Computed values

| crystal | space group | functional | remark | E_f [eV atom⁻¹] |
|---|---|---|---|---|
| LaInS3 | Cmc2_1 | r2SCAN meta-GGA | doubtful: it includes the strain energy of another functional's geometry | -1.56 |